Calculations on Mn$_{2}$SSe (P-6m2, #187) (pressure: 5 GPa) with GGA-PBEsol yield a volume per atom of 14.0 A^3/atom.